compound & space group & system & experiment & method & calculated bandgap [eV] \\
\hline
CaGe$_{6}$N$_{8}$ & Imm2, orthorhombic & - & - & GGA-PBE & 3.00 \\
ZnPbO$_{2}$ & P4mm, tetragonal & +2% uniaxial strain along [100] & - & HSE06@PBE & 2.71 \\
Mg2Zn3Se5 & R3m & - & - & HSE06+D3(BJ)-ATM & 2.71 \\
rutile TiO2 & P42/mnm & - & band gap = 3.06 eV (rutile, direct) & GW (G0W0@PBE) & 3.14 \\
SnSi$_{5}$C$_{6}$ & P3m1, trigonal & - & - & HSE06@PBE & 1.79 \\
LaInO$_{3}$ & R-3c, rhombohedral & - & - & r2SCANh & 4.50 \\
ilmenite-type ZnSiO$_{3}$ & R-3, rhombohedral & - & - & LDA & 4.11 \\
RuSe2 & P63/mmc & - & RuSe2 (Pa-3): optical gap = 1.0 eV (298 K) & HSE06 & 0.00 \\